Within GGA-PBEsol, AgCl6Cs2Sc [#139] is found to have a lattice constant a of 7.297 Å, a lattice constant c of 10.32 Å, a density of 3.816 g/cm³ and a mean distance to the nearest neighbour of 2.733 Å.
L11 PtCu [R-3m] was studied in PET-MAD-S 1.6 (machine-learned potential), where its volume equals 13.6 Å³/atom.
An atomically thin sheet of C (-1.2% equibiaxial in-plane strain) was studied in GFN1-xTB (tight binding), where its calculated band gap equals 0.00 eV.
Within GGA-PBEsol, Cl5Cs3Mg [#140] (remark: without LO-TO splitting) is found to have a highest zone-center phonon of 383 cm-1.
Within GGA-PBE, ordered CsBaCl1.5I1.5 [#47] is found to have a formation energy of -2.01 eV/atom.
C2RuTa [#174] was studied in WC, where its formation energy equals 0.37 eV/atom.
Within GGA-PBE, Hf2N3Ti [#164] (biaxial ε∥ = +1.5%, (0001) plane) is found to have a lattice constant a of 3.207 Å, a lattice constant c of 7.567 Å, a density of 11.01 g/cm³, a mean distance to the nearest neighbour of 2.229 Å, a shortest distance from N to its first shell of neighbours of 2.212 Å and a longest distance from N to its first shell of neighbours of 2.283 Å.
MnNi9Pt2 [#164] was studied in DFT-LDA, where its calculated band gap equals 0.00 eV.